Computed values

At the r2SCAN+rVV10 level, HgIn₂O₄ in Fd3̄m, #227 shows an enthalpy of formation of -1.5 eV atom⁻¹.